DFT results

When InPd7Sb2As2 (C2/m) is calculated with r2SCAN, the unit cell dimension a is 5.525 Å, the lattice constant b is 5.526 Å and the lattice constant c is 15.46 Å. When a Ti_Cu center in triclinic WCuO4 (1 of 4 replaced) is calculated with r2SCAN (remark: not the ground state; doubtful: it includes the strain energy of another functional's geometry), the substitution energy is -6.49 eV. We ran HISS on an Al_Ge center in a sheet of GeSe (dopant: Al, 11.1%) and found that its calculated maximum bandgap in the neighbourhood of the Fermi energy is 2.242 eV and its max. atomic spin moment m_s is 0.077 μ_B. When AgNaF4 (Fmmm) is calculated with r2SCAN, the unit cell dimension a is 7.739 Å, the lattice constant b is 7.753 Å and the lattice constant c is 10.42 Å. We ran PET-OMat-S (machine-learned potential) on a neutral V_Sr center in PdSrSb (I41md) (30-atom supercell, referenced to the pure elements) and found that its ΔE_f is 3.52 eV. When a (110) thin film of CrMo (approximately 10 Å thick, with W on the outermost Cr sites) is calculated with v2-sregTM, the N(E) within ~0.2 eV of E_F is 0.861 states/eV per atom. When the Ca4Sr8Ba (100) surface (I4/m) (7.4 Å thick film) is calculated with PBEsol, the γ_surf is 0.47 J/m2. When the (010) surface of Hf4Zr2CN5 (C2/m) (4.8 Å film) is calculated with HSE06, the E_vac − E_F is 3.19 eV.